CsNaSe in P4/nmm was studied in r²SCAN+rVV10, where its valence-band hole effective mass within the ab plane equals 1.4 mₑ and its hole effective mass along [001] equals 3.4 mₑ.

triclinic Bi2MnGaO6 in P1, no. 1 was studied in r²SCAN+U, where its hole effective mass at 8 degrees from the direction perpendicular to the ab plane equals 0.79 mₑ, its hole effective mass at 11 degrees from the crystallographic a direction equals 3.2 mₑ and its effective mass of holes at 8° to the b-axis equals 4.1 mₑ.

Within r²SCAN+rVV10, monoclinic C21H14O2S in P2_1, no. 4 is found to have a hole mass along the a-axis of 4.5 mₑ and a hole mass along the b-axis of 14 mₑ.

Within DFT-r2SCAN, Na2Mo2O5(SeO3)2 in C2/c is found to have a hole effective mass along [001] of 1.4 mₑ, a hole mass along the b-axis of 4.7 mₑ and an effective mass of holes normal to the (100) plane of 33 mₑ.

Within r²SCAN+rVV10, monoclinic NaHfVSe4 in Cm, no. 8 is found to have a hole effective mass along [001] of 0.20 mₑ, a hole mass along the b-axis of 0.59 mₑ and an effective mass of holes normal to the (100) plane of 16 mₑ.

SrBi5O9 in P1 was studied in r²SCAN+rVV10, where its valence-band hole effective mass at an angle of 14° to the reciprocal axis a* equals 3.0 mₑ, its effective mass of holes at 36° to the b-axis equals 11 mₑ and its hole effective mass at 33 degrees from the direction perpendicular to the ab plane equals 27 mₑ.

LiBH3 in C2/m was studied in DFT-r2SCAN, where its hole effective mass at 19 degrees from the direction perpendicular to the ab plane equals 0.48 mₑ, its hole mass along the b-axis equals 4.2 mₑ and its hole effective mass at 19 degrees from the crystallographic a direction equals 4.3 mₑ.

Within DFT-r2SCAN, NaCdIn2(PO4)3 in C2/c is found to have a hole effective mass at 12 degrees from the crystallographic a direction of 5.2 mₑ, a hole mass along the b-axis of 7.7 mₑ and a hole effective mass at 12 degrees from the direction perpendicular to the ab plane of 26 mₑ.

rhombohedral LiPmTe2 in R-3m, no. 166 was studied in r²SCAN+rVV10, where its valence-band hole effective mass within the ab plane equals 1.4 mₑ and its hole effective mass along [001] equals 0.23 mₑ.

orthorhombic PbZrO3 in Amm2, no. 38 was studied in DFT-r2SCAN, where its hole mass along the a-axis equals 0.40 mₑ, its hole effective mass along [001] equals 0.96 mₑ and its hole mass along the b-axis equals 1.0 mₑ.

Within DFT-r2SCAN, La3Ta2N5Se2 in I4/mmm is found to have a valence-band hole effective mass within the ab plane of 0.31 mₑ and a hole effective mass along [001] of 2.5 mₑ.

monoclinic LuRu3O9 in P2_1/m, no. 11 was studied in DFT-r2SCAN, where its hole mass along the b-axis equals 3.7 mₑ, its hole effective mass at 33 degrees from the direction perpendicular to the ab plane equals 4.4 mₑ and its hole effective mass at 33 degrees from the crystallographic a direction equals 14 mₑ.